Simulation summary

1. Y2Rh3Ge5 (Ibam): DFT-r2SCAN magnetisation 0.009 T, spin polarisation at Fermi level 9 %
2. RbLiNd2S4 (Cmcm): r²SCAN+rVV10 volume 25.7 Å³/atom
3. MnNb2S6 (C2/m): r²SCAN+rVV10 elastic constant (C11) 41.1 GPa, elastic constant (C12) 9.4 GPa, elastic constant (C13) 16.4 GPa, elastic constant (C22) 195 GPa, elastic constant (C23) 26.8 GPa, elastic constant (C33) 170 GPa
4. AgTi2(PO4)3 (R-3c): r²SCAN shifted to the HSE06 gap onset of direct absorption at 1 per μm 3.79 eV, calculated onset above band gap 0.06 eV, onset of direct absorption at 10 per μm 4.04 eV, direct absorption at 589 nm 0.00 per μm, efficiency of an ideal solar cell 0.5 μm thick by direct absorption 0.3 %